Calculated properties

boron arsenide (F-43m, no. 216), substitutional Fe on the B site at the B-core 30° Shockley partial, Burgers vector 1/6⟨112⟩, line along ⟨110⟩, glide plane (111), core structure: glide set, with its core atoms paired along the line, one defect per 13.5 Å of line
functional: r²SCAN
remark: an electronic state is unsure
dNN(Fe) at the dislocation core, q = 0: 2.28 Å
Löwdin charge on Fe at the dislocation core in charge state 0: 0.76 e
Hirshfeld μ(Fe), core site, charge state 0: 2.62 μ_B
distance from the dislocation core center to the most stable site, q = 0: 2.9 Å
excess Voronoi volume, in the undecorated dislocation core, of the lowest-energy site for defect charge 0: 6.6 %